Computed values

reaction 4/3 Al(N(CH3)2)3(g) + 1/2 [RhCl(CO)2]2(g) → RhAl(s) + 1/3 AlCl3(g) + 4 CH3NCH2(g) + 2 CO(g) + 2 H2(g); optB88-vdW//rev-vdW-DF2 (remark: this method missed its lab check, putting depositions too far uphill); ΔE_elec of reaction: 4.41 eV; Gibbs reaction energy at 200 °C, all gases at 1 bar each: -0.98 eV; Gibbs reaction energy at 300 °C, all gases at 1 bar each: -1.93 eV; Gibbs reaction energy at 400 °C, all gases at 1 bar each: -2.88 eV
net ALD reaction MoCl5 (g) + 5/6 B2H6 (g) → Mo (s) + 5/3 BCl3 (g) + 5/2 H2 (g); rev-vdW-DF2 (remark: this method missed its lab check, putting depositions too far uphill); ΔE_elec of reaction: -1.65 eV; Gibbs reaction energy at 200 °C, all gases at 1 bar each: -3.19 eV; Gibbs reaction energy at 300 °C, all gases at 1 bar each: -3.44 eV; Gibbs reaction energy at 400 °C, all gases at 1 bar each: -3.70 eV
reaction Ru(CH3)Cp(CO)2(g) + 8 O2(g) → Ru(s) + 6 CO2(g) + 2 CO(g) + 4 H2O(g); rev-vdW-DF2 (remark: this method missed its lab check, putting depositions too far uphill); ΔE_elec of reaction: -31.95 eV; Gibbs reaction energy at 200 °C, all gases at 1 bar each: -33.63 eV; Gibbs reaction energy at 300 °C, all gases at 1 bar each: -34.01 eV; Gibbs reaction energy at 400 °C, all gases at 1 bar each: -34.39 eV
the reaction 7/3 Al(CH3CH(CH2)CH3)3(g) + 1/3 [CuI]3(g) → CuAl2(s) + 1/3 AlI3(g) + 7 CH3C(CH2)CH3(g) + 7/2 H2(g); r²SCAN+rVV10//rev-vdW-DF2 (remark: this method missed its lab check, putting depositions too far uphill); ΔE_elec of reaction: 4.05 eV; Gibbs reaction energy at 200 °C, all gases at 1 bar each: -2.63 eV; Gibbs reaction energy at 300 °C, all gases at 1 bar each: -3.81 eV; Gibbs reaction energy at 400 °C, all gases at 1 bar each: -4.99 eV
reaction IrCp(CO)2(g) + 1/6 (CH3)3CNH2(g) → Ir(s) + CpH(g) + 1/6 CH3CCH(g) + 1/6 HCN(g) + 2 CO(g); rev-vdW-DF2 (remark: this method missed its lab check, putting depositions too far uphill); ΔE_elec of reaction: 2.08 eV; Gibbs reaction energy at 200 °C, all gases at 1 bar each: 0.37 eV; Gibbs reaction energy at 300 °C, all gases at 1 bar each: 0.05 eV; Gibbs reaction energy at 400 °C, all gases at 1 bar each: -0.26 eV
the reaction TiBr4(g) + 4 SiH4(g) → TiSi2(s) + 2 SiBr2(g) + 8 H2(g); r²SCAN+rVV10//rev-vdW-DF2 (remark: this method missed its lab check, putting depositions too far uphill); ΔE_elec of reaction: 3.25 eV; Gibbs reaction energy at 200 °C, all gases at 1 bar each: 0.17 eV; Gibbs reaction energy at 300 °C, all gases at 1 bar each: -0.41 eV; Gibbs reaction energy at 400 °C, all gases at 1 bar each: -1.00 eV
the reaction Ni(iPr-amd)2(g) + 2 SiH3CH3(g) → NiSi2(s) + 2 CH3CH(CH3)NCCH2(g) + 2 CH3CN(g) + 2 C2H2(g) + 9 H2(g), iPr-amd: N,N'-diisopropylacetamidinate; rev-vdW-DF2 (remark: this method missed its lab check, putting depositions too far uphill); ΔE_elec of reaction: 11.22 eV; Gibbs reaction energy at 200 °C, all gases at 1 bar each: 1.33 eV; Gibbs reaction energy at 300 °C, all gases at 1 bar each: -0.35 eV; Gibbs reaction energy at 400 °C, all gases at 1 bar each: -2.05 eV
the reaction Rh(CH2CHCH2)(CO)2(g) + 6 HCOOH(g) → Rh(s) + 11 CO(g) + 11/2 H2(g) + 3 H2O(g); r²SCAN+rVV10//rev-vdW-DF2 (remark: this method missed its lab check, putting depositions too far uphill); ΔE_elec of reaction: 11.64 eV; Gibbs reaction energy at 200 °C, all gases at 1 bar each: 1.70 eV; Gibbs reaction energy at 300 °C, all gases at 1 bar each: -0.02 eV; Gibbs reaction energy at 400 °C, all gases at 1 bar each: -1.74 eV
reaction TaCl5(g) + 11 SiH2Cl2(g) → TaSi2(s) + 9 SiHCl3(g) + 13/2 H2(g); rev-vdW-DF2 (remark: this method missed its lab check, putting depositions too far uphill); ΔE_elec of reaction: -2.11 eV; Gibbs reaction energy at 200 °C, all gases at 1 bar each: -3.55 eV; Gibbs reaction energy at 300 °C, all gases at 1 bar each: -3.80 eV; Gibbs reaction energy at 400 °C, all gases at 1 bar each: -4.06 eV
reaction Al(CH3CH(CH2)CH3)3(g) + RuO4(g) → RuAl(s) + 3/2 CH3CH(CH3)CH3(g) + 3/2 CH3C(CH2)CH3(g) + 2 O2(g); rev-vdW-DF2 (remark: this method missed its lab check, putting depositions too far uphill); ΔE_elec of reaction: 2.01 eV; Gibbs reaction energy at 200 °C, all gases at 1 bar each: -0.26 eV; Gibbs reaction energy at 300 °C, all gases at 1 bar each: -0.71 eV; Gibbs reaction energy at 400 °C, all gases at 1 bar each: -1.15 eV
the reaction MoH2Cp2(g) + 2 SiH3N(CH3)2(g) → MoSi2(s) + 2 CH3NCH2(g) + 5 C2H2(g) + 5 H2(g); rev-vdW-DF2 (remark: this method missed its lab check, putting depositions too far uphill); ΔE_elec of reaction: 11.89 eV; Gibbs reaction energy at 200 °C, all gases at 1 bar each: 4.76 eV; Gibbs reaction energy at 300 °C, all gases at 1 bar each: 3.47 eV; Gibbs reaction energy at 400 °C, all gases at 1 bar each: 2.17 eV
reaction 7 AlH3(N(CH3)3)(g) + Ta(CH3)3Cl2(g) → Al3Ta(s) + 3 AlH2(CH3)(g) + AlHCl2(g) + 7 N(CH3)3(g) + 7 H2(g); optB88-vdW//rev-vdW-DF2 (remark: this method missed its lab check, putting depositions too far uphill); ΔE_elec of reaction: 2.01 eV; Gibbs reaction energy at 200 °C, all gases at 1 bar each: -4.83 eV; Gibbs reaction energy at 300 °C, all gases at 1 bar each: -6.13 eV; Gibbs reaction energy at 400 °C, all gases at 1 bar each: -7.43 eV
the reaction Ni(EtCp)2(g) + 3 AlH(CH3)2(g) → NiAl(s) + 2 Al(CH3)3(g) + 2 cyclo[C(CHCH3)CHCHCHCH](g) + 5/2 H2(g); optB88-vdW//rev-vdW-DF2 (remark: this method missed its lab check, putting depositions too far uphill); ΔE_elec of reaction: -1.12 eV; Gibbs reaction energy at 200 °C, all gases at 1 bar each: -2.73 eV; Gibbs reaction energy at 300 °C, all gases at 1 bar each: -3.02 eV; Gibbs reaction energy at 400 °C, all gases at 1 bar each: -3.31 eV
reaction Co(iPr-dad)2(g) + 2 SiH3CH3(g) → CoSi2(s) + 8/3 CH3CCH(g) + 2 CH3CN(g) + 2 C2H4(g) + 2 HCN(g) + 26/3 H2(g), iPr-dad: 1,4-diisopropyl-1,4-diazabutadiene; optB88-vdW//rev-vdW-DF2 (remark: this method missed its lab check, putting depositions too far uphill); ΔE_elec of reaction: 12.56 eV; Gibbs reaction energy at 200 °C, all gases at 1 bar each: 0.70 eV; Gibbs reaction energy at 300 °C, all gases at 1 bar each: -1.36 eV; Gibbs reaction energy at 400 °C, all gases at 1 bar each: -3.44 eV
the reaction IrH(PF3)4(g) + SiH4(g) → IrSi(s) + 4 PF3(g) + 5/2 H2(g); r²SCAN+rVV10//rev-vdW-DF2 (remark: this method missed its lab check, putting depositions too far uphill); ΔE_elec of reaction: 1.42 eV; Gibbs reaction energy at 200 °C, all gases at 1 bar each: -2.00 eV; Gibbs reaction energy at 300 °C, all gases at 1 bar each: -2.64 eV; Gibbs reaction energy at 400 °C, all gases at 1 bar each: -3.27 eV
the reaction Ru(dmbd)(CO)3(g) + 3 [Al(N(CH3)2)3]2(g) → RuAl6(s) + dmbd(g) + 9 HN(CH3)2(g) + 9 CH3NCH2(g) + 3 CO(g), dmbd: 2,3-dimethylbutadiene; r²SCAN+rVV10//rev-vdW-DF2 (remark: this method missed its lab check, putting depositions too far uphill); ΔE_elec of reaction: 23.14 eV; Gibbs reaction energy at 200 °C, all gases at 1 bar each: 7.48 eV; Gibbs reaction energy at 300 °C, all gases at 1 bar each: 4.48 eV; Gibbs reaction energy at 400 °C, all gases at 1 bar each: 1.51 eV
reaction 3 Al(N(CH3)2)3(g) + Sc(N(CH3)2)3(g) → Al3Sc(s) + 12 CH3NCH2(g) + 6 H2(g); RPBE//rev-vdW-DF2 (remark: this method missed its lab check, putting depositions too far uphill); ΔE_elec of reaction: 12.78 eV; Gibbs reaction energy at 200 °C, all gases at 1 bar each: 0.90 eV; Gibbs reaction energy at 300 °C, all gases at 1 bar each: -1.15 eV; Gibbs reaction energy at 400 °C, all gases at 1 bar each: -3.21 eV
reaction 19/6 NiAl(s) + NiCl2(g) → 5/6 Ni5Al3(s) + 2/3 AlCl3(s); rev-vdW-DF2 (remark: this method missed its lab check, putting depositions too far uphill); ΔE_elec of reaction: -3.90 eV; Gibbs reaction energy at 200 °C, all gases at 1 bar each: -2.82 eV; Gibbs reaction energy at 300 °C, all gases at 1 bar each: -2.61 eV; Gibbs reaction energy at 400 °C, all gases at 1 bar each: -2.40 eV
Pt2Si deposition via 2 PtCl2(CO)2(g) + 8 SiHCl3(g) → Pt2Si(s) + 7 SiCl4(g) + 4 CO(g) + 4 H2(g); optB88-vdW//rev-vdW-DF2 (remark: this method missed its lab check, putting depositions too far uphill); ΔE_elec of reaction: -2.62 eV; Gibbs reaction energy at 200 °C, all gases at 1 bar each: -5.26 eV; Gibbs reaction energy at 300 °C, all gases at 1 bar each: -5.73 eV; Gibbs reaction energy at 400 °C, all gases at 1 bar each: -6.20 eV
reaction 2 TiI4(g) + SiCl4(g) + 4 H2(g) → TiSi(s) + TiCl4(g) + 8 HI(g); rev-vdW-DF2 (remark: this method missed its lab check, putting depositions too far uphill); ΔE_elec of reaction: 5.58 eV; Gibbs reaction energy at 200 °C, all gases at 1 bar each: 3.86 eV; Gibbs reaction energy at 300 °C, all gases at 1 bar each: 3.55 eV; Gibbs reaction energy at 400 °C, all gases at 1 bar each: 3.25 eV
reaction 5 Al(C2H5)3(g) + TiBr4(g) → TiAl(s) + 4 Al(C2H5)2Br(g) + 7/2 C2H4(g) + 7/2 C2H6(g); r²SCAN+rVV10//rev-vdW-DF2 (remark: this method missed its lab check, putting depositions too far uphill); ΔE_elec of reaction: -0.18 eV; Gibbs reaction energy at 200 °C, all gases at 1 bar each: -3.29 eV; Gibbs reaction energy at 300 °C, all gases at 1 bar each: -3.91 eV; Gibbs reaction energy at 400 °C, all gases at 1 bar each: -4.51 eV
reaction 3 Rh(acac)(CO)2(g) + 4 SiH3N(CH3)2(g) → Rh3Si4(s) + 4 CH3NCH2(g) + 3 CH3CCH(g) + 3 CH2CO(g) + 6 CO(g) + 13/2 H2(g) + 3 H2O(g), acac: acetylacetonate; rev-vdW-DF2 (remark: this method missed its lab check, putting depositions too far uphill); ΔE_elec of reaction: 13.70 eV; Gibbs reaction energy at 200 °C, all gases at 1 bar each: -0.54 eV; Gibbs reaction energy at 300 °C, all gases at 1 bar each: -3.15 eV; Gibbs reaction energy at 400 °C, all gases at 1 bar each: -5.76 eV
reaction NbCp(CO)4(g) + 2 SiCl4(g) + 29/6 H2(g) → NbSi2(s) + 5/3 CH3CCH(g) + 4 CO(g) + 8 HCl(g); rev-vdW-DF2 (remark: this method missed its lab check, putting depositions too far uphill); ΔE_elec of reaction: 10.42 eV; Gibbs reaction energy at 200 °C, all gases at 1 bar each: 5.69 eV; Gibbs reaction energy at 300 °C, all gases at 1 bar each: 4.74 eV; Gibbs reaction energy at 400 °C, all gases at 1 bar each: 3.81 eV
reaction Co(acac)2(g) + H2(g) → Co(s) + 2 CH3CCH(g) + C2H4(g) + 2 CO(g) + 2 H2O(g), acac: acetylacetonate; optB88-vdW//rev-vdW-DF2 (remark: this method missed its lab check, putting depositions too far uphill); ΔE_elec of reaction: 6.16 eV; Gibbs reaction energy at 200 °C, all gases at 1 bar each: 1.78 eV; Gibbs reaction energy at 300 °C, all gases at 1 bar each: 0.93 eV; Gibbs reaction energy at 400 °C, all gases at 1 bar each: 0.09 eV
the reaction Ni(CH2CHCH2)Cp(g) + SiH2Cl2(g) → NiSi(s) + 8/5 CpH(g) + 1/5 H2(g) + 2 HCl(g); optB88-vdW//rev-vdW-DF2 (remark: this method missed its lab check, putting depositions too far uphill); ΔE_elec of reaction: 0.37 eV; Gibbs reaction energy at 200 °C, all gases at 1 bar each: -0.79 eV; Gibbs reaction energy at 300 °C, all gases at 1 bar each: -1.01 eV; Gibbs reaction energy at 400 °C, all gases at 1 bar each: -1.23 eV
reaction 1/4 TiSi2(s) + Ti(CH3)Cl3(g) → 1/2 SiC(s) + 1/2 TiC(s) + 3/4 TiCl4(g) + 3/2 H2(g); optB88-vdW//rev-vdW-DF2 (remark: this method missed its lab check, putting depositions too far uphill); ΔE_elec of reaction: -0.52 eV; Gibbs reaction energy at 200 °C, all gases at 1 bar each: -1.25 eV; Gibbs reaction energy at 300 °C, all gases at 1 bar each: -1.35 eV; Gibbs reaction energy at 400 °C, all gases at 1 bar each: -1.45 eV
reaction 1/3 Rh(s) + CH3CH2I(g) → 1/3 RhI3(s) + 3/4 C(s) + 5/4 CH4(g); r²SCAN+rVV10//rev-vdW-DF2 (remark: not checked against measurements); ΔE_elec of reaction: -1.34 eV; Gibbs reaction energy at 200 °C, all gases at 1 bar each: -1.34 eV; Gibbs reaction energy at 300 °C, all gases at 1 bar each: -1.33 eV; Gibbs reaction energy at 400 °C, all gases at 1 bar each: -1.33 eV